Calculated properties

formula, space group, case, method, lowest optical-branch frequency at the BZ center (negative for an imaginary mode) [cm^-1]
CrFePd2P2, P-62m, -, PET-OMat-S (machine-learned potential), -38.53
ordered Ge0.25Si0.75, P3m1, -1.2% isotropic strain within the (0001) plane, DFT-PBEsol, 79.83